DFT results

Calculations on the AsBrZn2(11-20) surface (R3m) (6.1 Å slab) with WC yield an E_vac − E_VBM of 5.38 eV.
With HSE06@PBE, we obtain for the ordered Cd0.2Hg0.4Zn0.4Te(010) surface (Cm) (6.6 Å slab) an E_vac − E_VBM of 5.45 eV.
Calculations on a sheet of Sb2Te3 (R-3m) (3 layers) with DFT-LDA yield an E_vac − E_VBM of 4.65 eV.
Calculations on a two-dimensional structure of zirconium triselenide (P21/m) (1L) with r²SCAN+D3(BJ) yield an E_vac − E_VBM of 5.62 eV.